Computed values

DFT (r2SCAN) gives Hf2Ni2Cu [P4/mbm, #127] a hafnium 5d occupation number per atom of 3.2, an occupied Hf 5d band center relative to the Fermi level of -2.62 eV, a nickel 3d occupation number per atom of 8.8, an occupied Ni 3d band center relative to the Fermi level of -2.46 eV, a copper 3d occupation number per atom of 9.7 and an occupied Cu 3d band center relative to the Fermi level of -3.03 eV.
DFT (r2SCAN) predicts that Sc4InGeN2 [P-6m2, #187] has a germanium 4s occupation number per atom of 1.5, an occupied Ge 4s band center relative to the Fermi level of -8.39 eV, a germanium 4p occupation number per atom of 2.9, an occupied Ge 4p band center relative to the Fermi level of -2.52 eV, a nitrogen 2p occupation number per atom of 4.2 and an occupied N 2p band center relative to the Fermi level of -4.19 eV.
r2SCAN+rVV10 shifted to the HSE06 gap gives CsAuUTe3 [Cmcm, #63] a RI at 589 nm (along a) of 3.46, a b-axis refractive index at 589 nm of 2.87 and a refractive index for 589 nm light polarised parallel to the c-axis of 3.57.
DFT (r2SCAN) predicts that Y2MgRu2 [C2/c, #15] has an yttrium 4d occupation number per atom of 2.0, an occupied Y 4d band center relative to the Fermi level of -1.89 eV, a ruthenium 4d occupation number per atom of 7.6 and an occupied Ru 4d band center relative to the Fermi level of -1.92 eV.
r2SCAN+U gives SrSnVO5 [C2/c, #15] a calculated band gap of 1.16 eV.
DFT (r2SCAN) predicts that Sc3Ni3Si [C2/m, #12] has a spectral width of the hyperbolic regime of 0.00 eV and a mean ε2 over 800–2500 nm (interband only, no Drude term) of 39.
DFT (r2SCAN) gives HoMo6Se8 [R-3, #148] a Bader volume averaged over Ho sites of 16.9 Å^3, a Bader volume averaged over Mo sites of 14.2 Å^3 and a Bader volume averaged over Se sites of 25.7 Å^3.
r2SCAN+rVV10 predicts that LiPuBr4 [P2/m, #10] has a Li–Br nearest-neighbor distance of 2.79 angstrom and a Pu–Br nearest-neighbor distance of 2.81 angstrom.
hybrid DFT (HSE06) predicts that CsSe2IO8 [C2/m] has a calculated band gap of 3.55 eV.
r2SCAN+rVV10 shifted to the HSE06 gap gives C8H11NO2S [P-1] a direct absorption edge (α = 1 μm⁻¹) of 5.16 eV, a calculated absorption onset energy minus bandgap of 0.12 eV, a direct absorption edge (α = 10 μm⁻¹) of 5.28 eV, an absorption coefficient at 589 nm from direct transitions of 0.00 per μm and an ideal solar cell efficiency η (thickness L = 0.5 μm, direct absorption) of 0.0 %.
DFT (r2SCAN) gives SrCoNb2N4 [Cmcm, #63] a size of the Co NMR quadrupolar coupling CQ of 34.1 MHz, a highest zero-field quadrupole resonance frequency of the Co nuclei of 6.98 MHz, an electric field gradient Vzz at Nb of -4.87 ×10²¹ V/m², a η of the EFG at Nb of 0.54, a size of the Nb NMR quadrupolar coupling CQ of 37.7 MHz and a highest zero-field quadrupole resonance frequency of the Nb nuclei of 6.13 MHz.
r2SCAN+U gives BaPrMn2O5 [P4/mmm] a barium 5p occupation number per atom of 5.9, an occupied Ba 5p band center relative to the Fermi level of -12.58 eV, a praseodymium 5d occupation number per atom of 1.3, an occupied Pr 5d band center relative to the Fermi level of -4.42 eV, a manganese 3d occupation number per atom of 5.1 and an occupied Mn 3d band center relative to the Fermi level of -3.89 eV.